compound  case  theory  remark  result
S_Ge or S_Si substitutional defect at the Ti5Si3(0001)/Si0.5Ge0.5(111) interface  1.88 x 10^14 cm^-2  DFT-r2SCAN  another sort of site lies lower; the contact is strongly strained; a lone dopant may differ; an idealized interface; this method failed its lab check  energy at the Ge site in bulk Si0.5Ge0.5 relative to the main interface site 3.49 eV; interstitial energy in the Si0.5Ge0.5 interior with respect to the main interface site 3.26 eV; energy on the Ge site in the third Si0.5Ge0.5 atomic layer relative to the main interface site 2.20 eV; relative energy E_rel at the germanium site in the 1st atomic plane of Si0.5Ge0.5 (main interface site taken as zero) 1.09 eV; relative energy E_rel at the silicon site in the 1st atomic plane of Ti5Si3 (main interface site taken as zero) 0.84 eV; E_rel (Si site, Ti5Si3 atomic layer 2, main interface site = 0) 0.00 eV
VN/BAs(110) metal-semiconductor junction  -  r2SCAN with HSE06 band edges  this method failed a lab check: a barrier's change between two contacts on one III–V crystal; this method failed a lab check: a barrier's change between two nitrides or other such compounds on Si or Ge  Schottky barrier Φ_n 1.55 eV; Schottky barrier Φ_p 0.21 eV